DFT-PBEsol run on AgFeP (P4/nmm), at 1.5 GPa finished: density of states within about 0.2 eV of the Fermi level = 0.317 states/eV per atom
DFT (LDA) run on GeBi2Se4 (R-3m, no. 166), +1.6% (0001) biaxial strain finished: density of states within about 0.2 eV of the Fermi level = 0.419 states/eV per atom
DFT (r2SCAN) run on rock-salt HfN, +1.2% axial strain in the [111] direction finished: density of states within about 0.2 eV of the Fermi level = 0.300 states/eV per atom, mean Fermi velocity = 10.93 10⁵ m/s, energy relative to the unstrained cell = 1.722 meV/atom, uniaxial stress, positive in tension = 3.950 GPa
LDA+SOC run on BaAgZn2 (R-3m, no. 166) finished: density of states within about 0.2 eV of the Fermi level = 0.658 states/eV per atom, mean Fermi velocity = 5.205 10⁵ m/s
DFT-PBEsol run on CsRb2RhO4 (I-4m2), -1% uniaxial strain along [001] finished: density of states within about 0.2 eV of the Fermi level = 0.497 states/eV per atom, spin polarisation near the Fermi level = 99.31 %, largest spin moment on one atom = 0.899 μB, energy relative to the unstrained cell = 0.304 meV/atom, uniaxial stress, positive in tension = -0.332 GPa
DFT-PBEsol run on Au2Pb3 (P63/mmc, no. 194), -0.5% (0001) biaxial strain finished: density of states within about 0.2 eV of the Fermi level = 0.486 states/eV per atom, energy relative to the unstrained cell = 0.115 meV/atom, mean in-plane stress, positive in tension = -0.209 GPa
DFT (r2SCAN) run on MnCo2Cu4Pt (Fmm2, no. 42) finished: density of states within about 0.2 eV of the Fermi level = 0.499 states/eV per atom, spin polarisation near the Fermi level = -38.22 %, largest spin moment on one atom = 3.875 μB
DFT (LDA) run on Pd3PtTe6 (R3m, no. 160) finished: density of states within about 0.2 eV of the Fermi level = 0.391 states/eV per atom
DFT (r2SCAN) run on MnAu2Ag6 (P-1, no. 2) finished: density of states within about 0.2 eV of the Fermi level = 0.303 states/eV per atom, spin polarisation near the Fermi level = -13.55 %, largest spin moment on one atom = 4.135 μB
hybrid DFT (HSE06) run on V4Cr (R-3m), -3% uniaxial strain along [0001] finished: density of states within about 0.2 eV of the Fermi level = 1.046 states/eV per atom
DFT (r2SCAN) run on Ca3Zn3Cd (Imm2, no. 44) finished: density of states within about 0.2 eV of the Fermi level = 0.683 states/eV per atom
DFT (LDA) run on SrCaAu2Si2 (P-3m1, no. 164) finished: density of states within about 0.2 eV of the Fermi level = 0.665 states/eV per atom
PBEsol+SOC run on MnFe7 (Fm-3m, no. 225) finished: density of states within about 0.2 eV of the Fermi level = 1.260 states/eV per atom, largest spin moment on one atom = 3.021 μB, largest orbital moment on one atom, in size = 0.067 μB
hybrid DFT (HSE06) run on ZrCoNiCu (Pmmm) finished: density of states within about 0.2 eV of the Fermi level = 0.150 states/eV per atom, mean Fermi velocity = 4.456 10⁵ m/s, shear modulus (Hill average) = 80.13 GPa, Young's modulus (Hill average) = 208.4 GPa, Poisson's ratio (Hill average) = 0.300, longitudinal speed of sound in a polycrystal = 5.683 km/s
SOGGA run on Sr3NiN2O (P4/mmm, no. 123) (remark: not the ground state) finished: density of states within about 0.2 eV of the Fermi level = 0.245 states/eV per atom, spin polarisation near the Fermi level = -8.56 %, largest spin moment on one atom = 0.901 μB
TPSS run on Pt3Cu4 (R3m), at 6 GPa finished: density of states within about 0.2 eV of the Fermi level = 0.477 states/eV per atom
DFT (LDA) run on BaSn5 (P6/mmm, no. 191) (remark: doubtful) finished: density of states within about 0.2 eV of the Fermi level = 0.424 states/eV per atom
DFT-PBEsol run on Ta2Cr (I4/mmm), +1% uniaxial strain along [110], other dimensions held finished: density of states within about 0.2 eV of the Fermi level = 1.148 states/eV per atom, mean Fermi velocity = 3.893 10⁵ m/s, energy relative to the unstrained cell = 1.268 meV/atom, uniaxial stress, positive in tension = 2.740 GPa
DFT-PBEsol run on Np2Ni2In (P4/mbm, no. 127), +1.2% axial strain in the [110] direction (remark: not the ground state) finished: density of states within about 0.2 eV of the Fermi level = 3.144 states/eV per atom, spin polarisation near the Fermi level = 77.89 %, largest spin moment on one atom = 3.154 μB, energy relative to the unstrained cell = 0.622 meV/atom, uniaxial stress, positive in tension = 0.737 GPa
WC run on PdCu4Sn (F-43m, no. 216) finished: density of states within about 0.2 eV of the Fermi level = 0.478 states/eV per atom
MS2 run on bcc Cu, at p = 2 GPa finished: density of states within about 0.2 eV of the Fermi level = 0.304 states/eV per atom, mean Fermi velocity = 10.94 10⁵ m/s
vdW-DF2 run on Hf3Zr2N4 (C2/m) finished: density of states within about 0.2 eV of the Fermi level = 0.373 states/eV per atom
DFT-PBEsol run on SrNbSb2 (R-3m, no. 166) finished: density of states within about 0.2 eV of the Fermi level = 0.654 states/eV per atom, mean Fermi velocity = 3.311 10⁵ m/s
GFN1-xTB (tight binding) run on GeSi7C2 (R3m, no. 160) finished: density of states within about 0.2 eV of the Fermi level = 0.079 states/eV per atom